r²SCAN+rVV10 gives the etch step (*O)SiF3 + HF(g) + HF(g) → *OH + HF(g) + SiF4(g) (HF breaking the last Si-O back bond, with a second HF as the proton's relay; once the site has reacted with 2 HF) on a-SiO<sub>2</sub> with 4.1 F atoms/nm² (at the silicon atom originally bound to fluorine at 1.56, 1.57 and 1.57 Å and to oxygen at 1.60 Å, with the 1.60 Å bond being cleaved, 1.45 nm² slab model) (remark: one patch of a glass that a learned potential made; one site of one small amorphous model; the surface is metastable, as it has a lower form) an equilibrium length of the product's new O-H bond of 0.97 angstrom.